Computed values

tetragonal Fe2CaSiP (space group I4mm, no. 107), neutral vacant Si site (Vac_Si), vs. pure elements, 25 atoms/cell by r2SCAN (remark: doubtful: the cells may be in different spin or electronic states, so their differences needn't come from the stated change) -> energy of formation 1.4 eV
Fe2TlSnO6 (space group R3), As substituting for Sn, 1 in 4 by MGGAC (remark: doubtful: the cells may differ in a second way, such as a distortion that only some of them made, so their differences needn't come from the stated change) -> electronic DOS in a window of about ±0.4 eV centered on the Fermi energy 0.314 states/eV per atom, near-EF spin polarization -30.97 %, net spin magnetic moment per cell 1.008 μB
monoclinic Hg2CdS3 (space group C2, no. 5), neutral vacant S site (Vac_S) (3-fold site), vs. pure elements, 24 atoms/cell by r2SCAN+SOC (remark: doubtful: it includes the strain energy of another functional's geometry) -> energy of formation 1.6 eV
monoclinic ZnCdMgTe3(010) surface (space group Cm, no. 8), 4.5 Å slab by r2SCAN -> ionization potential 5.8 eV
AgNCO (space group P21/m), Re substituting for Ag, 1 in 8 by r2SCAN+rVV10 -> net spin magnetic moment per cell 4 μB
monoclinic BiAu2In (space group Pm, no. 6), neutral vacant In site (Vac_In), 24-atom host supercell by r2SCAN -> electronic DOS in a window of about ±0.4 eV centered on the Fermi energy 0.400 states/eV per atom
orthorhombic Sn2SrSe3 (space group Pmc21, no. 26) by r2SCAN -> electron effective mass 0.20 m_e
Rb4K2Fe2O5 (space group Cm), neutral O vacancy (site 3 of 3), 26-atom cell, from the pure elements by PBEsol (remark: doubtful) -> energy of formation 4.7 eV